DFT results

crystal, space group, system, functional, result
β1-trinickel silicide, -, +1% uniaxial strain along [110], DFT (r2SCAN), "density of states within about 0.2 eV of the Fermi level 0.549 states/eV per atom; mean Fermi velocity 1.578 10⁵ m/s; energy relative to the unstrained cell 0.982 meV/atom; uniaxial stress, positive in tension 3.017 GPa"
NiPd2Ta, "P4/mmm, no. 123", -2.4% biaxial strain in the (001) plane, HSE03, "density of states within about 0.2 eV of the Fermi level 0.690 states/eV per atom; spin polarisation near the Fermi level 78.21 %; largest spin moment on one atom 0.422 μB; energy relative to the unstrained cell 17.90 meV/atom; mean in-plane stress, positive in tension -8.850 GPa"
Zn2AuY3, "P-3m1, no. 164", -, r²SCAN+SOC, density of states within about 0.2 eV of the Fermi level 0.609 states/eV per atom
AlHf4C2Te, "P-6m2, no. 187", -, TM, density of states within about 0.2 eV of the Fermi level 0.203 states/eV per atom